{"compound": "gas-phase dissociative ionization e⁻ + NiF(iPr-amd) → NiF⁺ + iPr-amd + 2 e⁻", "system": "iPr-amd: N,N'-diisopropylacetamidinato", "method": "PBE0-D3(BJ)//ωB97X-D3(BJ)", "remark": "not checked against measurements", "thermochemical threshold energy at 0 K [eV]": 13.08}
{"compound": "gas-phase oxidative addition Rh(EtCp) + CH4 → RhH(EtCp)(CH3)", "method": "CCSD(T)//ωB97X-D3(BJ)", "remark": "the same calculation in ωB97M-V missed its lab check on activation energies; its basis overbinds saddles with such heavy atoms, so the barrier is probably too low", "transition-state enthalpy at 298 K (relative to the separated reactants, singlet path, step 2 of 2) [kJ/mol]": -25.0}
{"compound": "(Sr, Ge) co-doped layered hexagonal AlN with 12.5% Sr and 12.5% Ge on the cation sites, layers held flat", "system": "stress-free, one quasi-random Al36Sr6Ge6N48 cell", "method": "LDA", "remark": "not checked against measurements", "lattice constant a [Å]": 3.397, "lattice constant c [Å]": 4.294}
{"compound": "hydroxylated m-HfO2(-111) (2.3 terminal OH nm⁻², 2.3 bridging OH nm⁻²)", "system": "reaction O-H* + O-Mg(C5H5)* → (O)2Mg* + CpH (later ligand exchange; following O-H* + MgCp2 → O-Mg(C5H5)* + CpH; the grafted Mg is bonded to two O and one OH of the surface), 1.31 nm² cell", "method": "HSE06-D3(BJ)//r2SCAN+rVV10", "remark": "not checked against measurements", "reaction energy (to the separated products) [eV]": 2.70, "reaction energy (to the adsorbed products, before desorption) [eV]": 1.37, "desorption energy of the gaseous product [eV]": 1.33}